CoHf4 in I4/m by r²SCAN -> cell volume per atom 20 Å³/atom
Ag5Au in P-62m by r²SCAN -> computed band gap including spin-orbit coupling 0.00 eV